We ran r2SCAN+D3(BJ) on the (100) BaSbO₂Cl surface in #63 (5.8 Å film) and found that its VBM depth below vacuum is 6.28 eV.
We ran SCAN+rVV10 on the (010) surface plane of Na₂CrF₄ (sodium chromium fluoride) in #14 (18.7 Å film) and found that its VBM depth below vacuum is 2.84 eV.
When the (0001) surface plane of Mg₃V₂O₈ (magnesium vanadium oxide) in #166 (9.1 Å film) is calculated with MS2, the VBM depth below vacuum is 7.06 eV.
When a film with its surfaces parallel to the (001) planes of CdHfF₆ (cadmium hafnium fluoride) (about 8 Å thick, with Br for the outermost F) is calculated with optPBE-vdW, the VBM depth below vacuum is 7.83 eV.
When the (11-20) surface of NaRhSe2 in R-3m (9.4 Å film) is calculated with SCAN, the VBM depth below vacuum is 4.43 eV.
We ran rVV10 on a sheet of PtTeSe4 in P-1 (1 layer) and found that its VBM depth below vacuum is 5.32 eV.
When the (001) surface plane of InAs (indium arsenide) in #136 (8.6 Å film) is calculated with PBEsol+D3(BJ), the VBM depth below vacuum is 5.01 eV. In experiments on InAs (F-43m), the ionisation energy is 5.3 eV (photoemission threshold).
When the (112̄0) In₂Ga₂AsSb₃ surface in #156 (8.8 Å film) is calculated with DFT-PBEsol, the VBM depth below vacuum is 4.84 eV.
When the (100) InAl₂P₂As surface in #119 (4.0 Å film) is calculated with BEEF-vdW, the VBM depth below vacuum is 5.76 eV.
When a (100) film of Y2Ge3N4O3 (about 8 Å thick (on the ordered crystal's own axes), with P for the outermost N) is calculated with DFT-PBEsol, the VBM depth below vacuum is 5.43 eV.
We ran DFT-PBEsol on the (112̄0) surface plane of SrIn₂SnO₆ (strontium indium tin oxide) in #148 (8.3 Å film) and found that its VBM depth below vacuum is 6.53 eV.
When the (11-20) surface of CsLiTlBi in R3m (4.9 Å film) is calculated with DFT-PBEsol, the VBM depth below vacuum is 3.48 eV.
When the (100) In₃Ga₂As₃Sb₂ surface in #44 (8.6 Å film) is calculated with DFT (LDA), the VBM depth below vacuum is 4.69 eV.
We ran TM on the (010) surface of SrBiO2Cl in P21/m (6.3 Å film) and found that its VBM depth below vacuum is 5.19 eV.
When the (101̄0) surface plane of CsH (cesium hydride) in #194 (11.2 Å film) is calculated with DFT-PBEsol, the VBM depth below vacuum is 2.06 eV.
When the (112̄0) intermetallic KBaBi surface in #194 (12.1 Å film) is calculated with HSE12s, the VBM depth below vacuum is 2.68 eV.